Simulation summary

* gas-phase dissociation Ni(vtms)(CO)3⁺ → Ni(vtms)(CO)2 + CO⁺, vtms: vinyltrimethylsilane: ωB97M-V//ωB97X-D3(BJ) (remark: not checked against measurements; the double hybrid and the other functionals disagree) energy change on dissociation at 0 K 7.78 eV
* the gas-phase dissociation Te(OH)(OtBu)⁻ → Te(OtBu)⁻ + OH: ωB97M-V//ωB97X-D3(BJ) (remark: not checked against measurements) energy change on dissociation at 0 K 2.06 eV
* the gas-phase dissociation AsH(OiPr)2⁺ → As(OiPr)2⁺ + H: ωB97M-V//ωB97X-D3(BJ) (remark: not checked against measurements) energy change on dissociation at 0 K 0.88 eV
* gas-phase dissociation VCp(OH)⁺ → V(OH)⁺ + Cp: ωB97M-V//ωB97X-D3(BJ) (remark: not checked against measurements; unsure, as CCSD(T) disagrees) energy change on dissociation at 0 K 4.40 eV